Computed values

Q: What does HSE12 give for the (010) surface of La2AgCu (Pmn2_1) (d_slab = 15.0 Å)?
A: The density of electronic states g(E) within roughly 0.2 eV on either side of the Fermi level is 0.587 states/eV per atom.

Task: estimate the TPSS result for Nb3VAu2 (Amm2) (remark: doubtful: it includes the strain energy of another functional's geometry).
Answer: energy of mixing ΔE_mix (reference states: Nb2Au and V2Au, both in space group Fmmm) 18.97 meV atom⁻¹